Computed values

Compound & Symmetry & Case & Theory & Remark & Result & measured \\
\hline
orthorhombic perovskite CaZrO$_{3}$ & - & rhodium substitutional on calcium (RhCa), 1 in every 8 substituted & DFT (LDA) & - & theoretical largest E$_{g}$ near the Fermi energy 1.442 eV; theoretical energy separation between the highest filled and lowest empty states 0.220 eV & - \\
Rb$_{2}$AgNbS$_{4}$ (010) & Fddd, #70 & 10.1-Å-thick slab & hybrid DFT (HSE06) & - & theoretical minimum vertical band gap 2.402 eV & - \\
BeTlBr3 & C2/m & (001) surface, 16.3 Å film & DFT (LDA) & doubtful: it includes the strain energy of another functional's geometry & surface energy 0.10 J/m^2 & - \\
CdSe & P42/mnm & - & HSEsol & - & theoretical VBM–CBM gap 1.53 eV & CdSe (P63mc): band gap = 1.74 eV (300 K) \\
Li$_{4}$Si$_{2}$SeS$_{5}$ & Cm, #8 & - & DFT-PBEsol & - & longitudinal acoustic velocity (polycrystalline average) 5.092 km s⁻¹; transverse sound velocity v$_{t}$ of the polycrystalline aggregate 2.650 km s⁻¹; Debye temperature from elastic wave velocities 326.2 K & - \\
Nb5Mo4Fe & P4/mmm & - & DFT-PBEsol & - & bulk modulus B 227 GPa & - \\
Cu$_{2}$GeSeTe$_{2}$ & Cm, #8 & - & DFT-PBEsol & - & D(E) averaged from about 0.4 eV below to about 0.4 eV above E$_{F}$ 0.281 states/eV per atom & - \\
Ru$_{2}$Co$_{4}$NiPtAl$_{8}$ & I4/mmm, #139 & - & PET-OMat-S (machine-learned potential) & - & transverse sound velocity v$_{t}$ of the polycrystalline aggregate 3.619 km s⁻¹; Debye temperature from elastic wave velocities 514.9 K & - \\
Sc$_{3}$AuO$_{6}$ & P$\bar{1}$, #2 & - & DFT (r2SCAN) & - & hole effective mass (harmonic mean over directions) 1.761 m_e & - \\
half-Heusler VRuSb & - & manganese substitutional on ruthenium (Mn$_{Ru}$), 1 in every 8 substituted & DFT-PBEsol & - & substitution energy 0.58 eV & - \\
ZrPt$_{4}$Pd (010) & Cmcm, #63 & 5.9-Å-thick slab & DFT-PBEsol & - & work function Φ 4.80 eV & - \\
TaTi6Nb5Al12 & I4mm & - & DFT-PBEsol & - & D(E) averaged from about 0.4 eV below to about 0.4 eV above E$_{F}$ 0.696 states/eV per atom; mixing energy relative to TiNbAl$_{2}$ and TaTiAl$_{2}$ in the P4/mmm structure 0.581 meV/atom & - \\
ZrCd & P4/nmm, #129 & neutral cadmium vacancy (VCd), Cd-rich limit, 36-atom supercell & MACE-MPA-0 (machine-learned potential) & - & ΔE$_{f}$ 1.21 eV & - \\
ScZr$_{4}$N$_{4}$ (001) & I4/m, #87 & 9.1-Å-thick slab & DFT (r2SCAN) & - & work function Φ 2.58 eV & - \\
Sc$_{5}$Co$_{4}$Ga (110) & P4/mmm, #123 & 8.8-Å-thick slab & HSEsol & - & theoretical VBM–CBM gap 0.00 eV & - \\
InAlGa2As2Sb2 & Cm, No. 8 & - & DFT-PBEsol & - & longitudinal acoustic velocity (polycrystalline average) 4.308 km s⁻¹; transverse sound velocity v$_{t}$ of the polycrystalline aggregate 2.407 km s⁻¹; Debye temperature from elastic wave velocities 266.0 K & - \\